A W interstitial defect in B4C (Cm, #8) (chemical potentials referenced to the elemental phases) was studied in r²SCAN with HSE06 band edges (remark: a lower state may be missing; not checked against measurements), where its E_form (EF at midgap) equals 7.95 eV and its favoured charge state with the Fermi energy at the middle of the band gap equals 0.00 e.

Within HSE06, Al incorporated on the Si sublattice neighboring C incorporated on the Si sublattice in α-quartz SiO2 (P3221, #154) (charge 0, spin 1/2, about C1 symmetry, nucleus: O with 2 Si at 1.61 to 1.62 Å, 2.53 Å from the atom with the most spin) is found to have a smallest-magnitude principal value of the ¹⁷O hyperfine tensor of -6.77 MHz, a principal component of A(¹⁷O) with the second-largest magnitude of -6.97 MHz, a ¹⁷O HFC principal value Aii (greatest in magnitude) of -30.7 MHz and a core correction A1c to the ¹⁷O Fermi-contact hyperfine coupling of 6.12 MHz.

CHCO adsorbed on Ru(10-15) was studied in rev-vdW-DF2, where its d(C_ads–Ru_surf), shortest equals 2.07 angstrom, its d(O_ads–Ru_surf), shortest equals 2.08 angstrom, its C–H bond distance in the adsorbate equals 1.10 angstrom, its r(C–C) within the adsorbate equals 1.43 angstrom and its C–O bond distance in the adsorbate equals 1.30 angstrom.

interstitial hydrogen in amorphous indium gallium zinc oxide (In:Ga:Zn = 2:3:1) (charge state q = -1, hydrogen forming 1.89 and 1.97 Å bonds to Ga and a bond of 1.99 Å to In, with its nearest O at 2.42 Å) was studied in r2SCAN (remark: a learned potential made the glass; this method's wavenumbers just missed their lab check), where its highest hydrogen mode frequency, harmonic equals 1241 cm^-1 and its H Bader charge equals -0.51 e.